Within RPBE, a 2-atom Nb cluster on TiN(111), with a full layer of NH in the places of the next N (lowest form found, unreacted with the surface) (remark: the same calculation in r2SCAN+rVV10 missed its lab check; rests on an intact structure that is metastable against reacting with the surface; an idealized termination) is found to have a binding energy per atom relative to isolated adatoms (positive = bound) of 0.14 eV, a dissociation energy for loss of one atom as an isolated adatom of 0.29 eV, a per-atom energy with the bulk metal as zero of 2.02 eV and an average binding energy per atom of the supported cluster, free-atom reference (positive = bound) of 4.37 eV.
Within r2SCAN, a Zn atom (bonded to 4 O; 3.79 Å from the defect) at interstitial H (charge -1; as H on metal; nearest metals Zn at 1.7 Å, Ga at 1.7 Å, Ga at 3.2 Å, Ga at 3.3 Å and Ga at 3.4 Å) in amorphous Ga-Zn oxide (Ga:Zn = 2:1) (remark: such values missed their lab check; a learned potential made the glass; usually not the lowest form at this charge; includes a lasting rearrangement of the glass) is found to have an electric quadrupole interaction constant C_Q(⁶⁷Zn) of -17.0 MHz and an asymmetry parameter η of the electric field gradient tensor of 0.26.